First-principles data

We ran hybrid DFT (HSE06) on an O vacancy in amorphous In2O3 (in cells of 150 atoms) (mean over 11 sites with 3 In around the O site, Fermi level at the conduction band minimum, against ½O2) (remark: a learned potential made the glass; not checked against measurements) and found that its formation energy in charge state +2 is 1.27 eV.
When a substitutional fluorine impurity (F_O) in amorphous In-Ga-Zn-O of composition In:Ga:Zn = 1:4:1 (on a threefold O site with Ga (1.82, 1.83 Å) and Zn (2.02 Å) neighbors in the defect-free host, Fermi energy at the conduction band edge, with respect to ½F2 and ½O2) is calculated with HSE06 (relaxed in HSE06) (remark: a learned potential made the glass; not checked against measurements; one site in one model; it settled at another place or with other bonds; includes a lasting rearrangement of the glass), the formation energy in charge state +1 is -0.46 eV.
We ran hybrid DFT (HSE06) on interstitial Si near the interface of SiO2 on Si(001) (model 3) (2.3 Å into the amorphous SiO2 from interface 1, bonded to 2 O + 2 Si at charge +2, bonded to 3 Si at charge -2, Fermi level at the VBM of Si, against Si) (remark: one site in one model; its depth differs with its charge; not checked against measurements) and found that its defect formation energy in charge state -1 is 2.98 eV and its defect formation energy in charge state -2 is 5.25 eV.
When an extra H₂O molecule, whole or dissociated into two OH groups, in amorphous In-Ga oxide (In:Ga = 1:5) (at a site beside a void where it rests at charge 0 as two hydroxyls, with O bonded to Ga at 1.92 Å, In at 2.15 Å, and O bonded to Ga at 1.95 Å, In at 2.18 Å, Fermi level at the conduction band minimum, against water vapour) is calculated with HSE06 (relaxed in HSE06) (remark: a learned potential made the glass; not checked against measurements, and a related check on crystals missed; without dispersion; one site in one model; includes a lasting rearrangement of the glass), the formation energy in charge state 0 is -0.63 eV.
When a Si vacancy near the Al2O3/Si(001) interface (8.6 Å into the Si from interface 2, the lower (001) face of Si against Al2O3, at a site bonded to 4 Si, Fermi level at the VBM of Si, against Si) is calculated with hybrid DFT (HSE06) (remark: one site in one model; a nearby site is lower; a lower state of another sort isn't counted; not converged with the cell's size; not checked against measurements), the defect formation energy in charge state -2 is 5.83 eV.
When BH2/Rh(100) is calculated with rev-vdW-DF2 (remark: this method missed its lab check), the formation energy ΔE_f with respect to gaseous BH3 and H2 is -2.79 eV.
We ran RPBE//rev-vdW-DF2 on Ir(C2H4)2Cp adsorbed on Ir(111) precovered with 7.4 O per nm² (1.61 nm² surface supercell) (remark: the same calculation in rev-vdW-DF2 missed its lab check on clean surfaces) and found that its formation energy (against Ir(C2H4)2Cp(g)) is 0.23 eV and its ΔΔE_ads vs. clean surface (positive = weaker binding) is -0.11 eV.
When SiCl* on Si-terminated Mo3Si(110) precovered with 14.8 Si*/nm² (1.35 nm² surface supercell) is calculated with r2SCAN+rVV10//rev-vdW-DF2 (remark: the same calculation in rev-vdW-DF2 missed its lab check on clean surfaces; the layer has a lower arrangement that the search missed), the ΔE_f (vs. SiH4(g), HCl(g), H2(g)) is -1.01 eV.
We ran DFT (r2SCAN) on V_O near the orthorhombic HfO2(100)/amorphous SiO2 interface (3.3 Å into the amorphous SiO2 from interface 2, at a site bonded to 2 Si, Fermi level at the VBM of orthorhombic HfO2, against O2 molecules) (remark: one site in one model; not checked against measurements) and found that its defect formation energy in charge state +2 is 4.20 eV, its defect formation energy in charge state +1 is 5.44 eV and its defect formation energy in charge state 0 is 5.58 eV.
We ran hybrid DFT (HSE06) on a V_O filled by one H in amorphous Ga-Zn-O, Ga:Zn = 5:1 (mean over sites, Fermi level at the conduction band minimum, against ½O2 and ½H2) (remark: a learned potential made the glass; not checked against measurements; at some sites another trap is over 1 eV lower) and found that its formation energy in charge state -1 is 4.27 eV.
When SiH3SiH2/PF3-covered δ-Ni2Si(100) (b < a < c, Ni-terminated, 2.9 PF3/nm²) (1.05 nm² surface supercell) is calculated with r2SCAN+rVV10//rev-vdW-DF2 (remark: the same calculation in rev-vdW-DF2 missed its lab check on clean surfaces; the layer rearranges into a higher form than its reference, and a lower one may exist), the formation energy ΔE_f with respect to gaseous SiH4 and H2 is -2.75 eV.
We ran r2SCAN+rVV10//rev-vdW-DF2 on SiH3SiH2SiH2 adsorbed on Ni/Si-terminated NiSi(111) precovered with 1.9 dmap per nm² (1.54 nm² cell, dmap: 1-dimethylamino-2-propoxide) (remark: the same calculation in rev-vdW-DF2 missed its lab check on clean surfaces; the layer has a lower arrangement that the search missed) and found that its formation energy ΔE_f with respect to gaseous SiH4 and H2 is -0.89 eV.
We ran DD-PBE0 on F_i in a-In-Ga-Zn-O (In:Ga:Zn = 2:1:3) (site where it relaxes to a fluoride ion in the -1 charge state, d(F–Zn) = 2.09 Å, d(F–In) = 2.27, 2.37 Å, E_F = E_C, μ_F = ½E(F2)) (remark: a learned potential made the glass; not checked against measurements; one site in one model) and found that its formation energy in charge state -1 is -3.56 eV.
When a near-interface O_i at the Al0.25Ga0.75N(0001)/Al2O3 interface (0.9 Å into the amorphous Al2O3 from interface 1, the Ga face, (0001), of Al0.25Ga0.75N against Al2O3, bonded to 3 Al at charge +1, bonded to 3 Al at charge -2, Fermi level at the VBM of Al0.25Ga0.75N, against O2 molecules) is calculated with DFT (r2SCAN) (remark: one site in one model; the defect moves or rebonds away from this site; its depth differs with its charge; not checked against measurements), the defect formation energy in charge state +1 is 0.45 eV.
We ran optB88-vdW//rev-vdW-DF2 on SiH3SiHSiH3 adsorbed on Si-terminated TaSi2(10-12) precovered with 11.8 Si per nm² (1.53 nm² cell) (remark: the same calculation in rev-vdW-DF2 missed its lab check on clean surfaces) and found that its formation energy ΔE_f with respect to gaseous SiH4 and H2 is -1.14 eV.
When F-doped amorphous In-Zn-O (one F_O, In:Zn = 1:1) (on a threefold O site with Zn (1.86, 1.88 Å) and In (2.07 Å) neighbors in the defect-free host, Fermi energy at the conduction band edge, with respect to ½F2 and ½O2) is calculated with HISS (remark: a learned potential made the glass; not checked against measurements; one site in one model), the formation energy in charge state +1 is -0.40 eV.
We ran hybrid DFT (HSE06) on an In vacancy near the interface of pseudomorphic In0.5Ga0.5As on InP(001) (3.7 Å into the InP from interface 1, at a site bonded to 4 P, Fermi level at the VBM of In0.5Ga0.5As, against tetragonal In) (remark: one site in one model; the defect moves or rebonds away from this site; not converged with the cell's size; a hybrid's energy for a metal is a doubtful reference; not checked against measurements) and found that its defect formation energy in charge state -1 is 4.49 eV.
When Al(N(CH3)2)2Cp adsorbed on Al-terminated D023-ZrAl3(110) is calculated with r2SCAN+rVV10//rev-vdW-DF2 (remark: the same calculation in rev-vdW-DF2 missed its lab check), the formation energy relative to gas-phase Al(N(CH3)2)2Cp is -3.20 eV and the formation energy referenced to solid Al and gas-phase CH4, NH3 and H2 is 7.25 eV.
We ran HISS on a Si vacancy near the SiO2/4H-SiC(11-20) interface (0.7 Å into the 4H-SiC from interface 2, at a site bonded to 3 C + 1 O, Fermi level at the VBM of 4H-SiC, against Si) (remark: one site in one model; the defect moves or rebonds away from this site; includes a wider rearrangement of the stack; its rebonding leaves an atom further out short of a bond; a broken-symmetry spin state; not checked against measurements) and found that its defect formation energy in charge state 0 is 4.71 eV.
When SiH3 adsorbed on the Si-terminated NbSi2(10-12) surface pre-covered by 5.2 I nm⁻² (1.53 nm² surface supercell) is calculated with optB88-vdW//rev-vdW-DF2 (remark: the same calculation in rev-vdW-DF2 missed its lab check on clean surfaces; the layer rearranges into a higher form than its reference, and a lower one may exist; an adsorbed state may be short-lived), the formation energy ΔE_f with respect to gaseous SiH4 and H2 is -0.67 eV and the ΔΔE_ads vs. clean surface (positive = weaker binding) is 0.18 eV.
When a near-interface H_i at the GaN(1-100)/Si3N4 interface (0.8 Å into the amorphous Si3N4 from interface 2, bonded to 1 N at charge +1, bonded to 1 Ga + 1 Si at charge -1, Fermi level at the VBM of GaN, against H2 molecules) is calculated with hybrid DFT (HSE06) (remark: one site in one model; not checked against measurements), the defect formation energy in charge state +1 is -2.70 eV, the defect formation energy in charge state 0 is 2.43 eV and the defect formation energy in charge state -1 is 4.13 eV.
When N interstitial near the Si(001) interface with Si4O5N2 (1.5 Å into Si from interface 2, q=+1 bonding 3 Si, q=-1 bonding 2 Si, E_F at VBM(Si), N2 molecule reservoir) is calculated with DFT (r2SCAN) (remark: one site in one model; includes a wider rearrangement of the stack; its rebonding leaves an atom further out short of a bond; not checked against measurements), the defect formation energy in charge state 0 is -0.15 eV.
When Al(CH3)2 adsorbed on Al-terminated Al3Ta(110) precovered with 8.6 CH3O per nm² (1.4 nm² cell) is calculated with optB88-vdW//rev-vdW-DF2 (remark: the same calculation in rev-vdW-DF2 missed its lab check on clean surfaces; the surface itself rearranges; the layer rearranges into a higher form than its reference, and a lower one may exist; an adsorbed state may be short-lived; the layer has a lower arrangement that the search missed), the E_form (ref. Al(s), CH4(g), H2(g)) is 0.42 eV.
When O* on chd-precovered Ru(10-15) (1.2 chd nm⁻²) (1.69 nm² cell, chd: 1,3-cyclohexadiene) is calculated with r2SCAN+rVV10//rev-vdW-DF2 (remark: the same calculation in rev-vdW-DF2 missed its lab check on clean surfaces), the formation energy ΔE_f with respect to gaseous H2O and H2 is -0.88 eV.
We ran optB88-vdW//rev-vdW-DF2 on CHC adsorbed on Al/Ir-terminated IrAl(110) precovered with 15.6 Al per nm² (1.02 nm² cell) (remark: the same calculation in rev-vdW-DF2 missed its lab check on clean surfaces) and found that its formation energy ΔE_f with respect to gaseous CH4 and H2 is 3.34 eV and its ΔΔE_ads vs. clean surface (positive = weaker binding) is 0.39 eV.
We ran r2SCAN+rVV10//rev-vdW-DF2 on AlH(CH3) on NiAl(110), Al/Ni-terminated, precovered with EtCp at 3.0 nm⁻² (1.64 nm² surface supercell) (remark: the same calculation in rev-vdW-DF2 missed its lab check on clean surfaces; an adsorbed state may be short-lived) and found that its formation energy with respect to solid Al and gas-phase CH4 is -0.36 eV.
When Ru(Me-amd)(CO) adsorbed on Al/Ru-terminated RuAl(110) (Me-amd: N,N'-dimethylacetamidinate) is calculated with RPBE//rev-vdW-DF2 (remark: the same calculation in rev-vdW-DF2 missed its lab check), the formation energy referenced to solid Ru and gas-phase CH4, NH3, H2O and H2 is 7.41 eV.
When COH adsorbed on Si-terminated HfSi(210) (axes b < c < a) is calculated with optB88-vdW//rev-vdW-DF2 (remark: the same calculation in rev-vdW-DF2 missed its lab check), the ΔE_f (vs. CH4(g), H2O(g), H2(g)) is 1.79 eV.
When a near-interface O_i at the GaN(0001)/Al2SiO5 interface (0.0 Å into the amorphous Al2SiO5 from interface 2, the N face, (000-1), of GaN against Al2SiO5, bonded to 1 Al + 3 Ga at charge +2, bonded to 1 Ga + 2 Si at charge -2, Fermi level at the VBM of GaN, against O2 molecules) is calculated with hybrid DFT (HSE06) (remark: one site in one model; its depth differs with its charge; not checked against measurements), the defect formation energy in charge state +1 is -0.43 eV.
We ran rev-vdW-DF2 on CH3N adsorbed on Al-terminated Ni2Al3(10-11) (remark: this method missed its lab check) and found that its ΔE_f (vs. CH4(g), NH3(g), H2(g)) is -0.30 eV.
We ran DFT (r2SCAN) on a Ge vacancy near the GeO2/Ge(001) interface (on the Ge side, 7.9 Å from interface 1, site with 4 Ge nearest neighbors, Fermi level at the Ge valence band maximum, Ge reservoir) (remark: one site in one model; not checked against measurements) and found that its defect formation energy in charge state 0 is 2.87 eV.
We ran optB88-vdW//rev-vdW-DF2 on SiH3SiH2 on Mo(321) with 5.4 preadsorbed Si atoms per nm² (1.11 nm² surface supercell) (remark: the same calculation in rev-vdW-DF2 missed its lab check on clean surfaces; a bond is so stretched that an adsorbate may be little more than its pieces) and found that its formation energy ΔE_f with respect to gaseous SiH4 and H2 is -2.64 eV.